We ran optB88-vdW//rev-vdW-DF2 on the reaction NH3* → NH2* + H* on Ru(0001) precovered with 0.6 cymene per nm² (1.59 nm² cell, cymene: p-cymene) (remark: the same calculation in rev-vdW-DF2 missed its lab check on clean surfaces' barriers; the clean surface's cell may differ in width) and found that its difference in gas-referenced transition-state energy between the covered and clean surfaces (covered − clean) is 0.18 eV.